[a learned potential (on structures that it relaxed and DFT didn't)] sodium gallium sulfide (NaGaS2) (#140), ion: Na, by: vacancy, directions: 1: sodium vacancy migration energy E_m (machine-learning interatomic potential) = 0.01 eV